Calculated properties

Within GGA-PBEsol, the Sn$_\text{Bi}$ defect in yttrium thallium bismuth sulfide (YTl$_{2}$BiS$_{4}$) [P2/m, No. 10] (1 in every 4 substituted) is found to have a computed gap between the highest occupied and lowest unoccupied levels of 0.000 eV.